First-principles data

r2SCAN meta-GGA run on Zr₃Ga₂/c-BN (001) Schottky junction finished: interface energy = 3.19 J/m^2
r2SCAN with HSE06 band edges run on ScNi₂Ga/diamond (100) Schottky junction (remark: this method failed its lab check) finished: E_c − E_F at the interface = 4.19 eV, E_F − E_v at the interface = 1.11 eV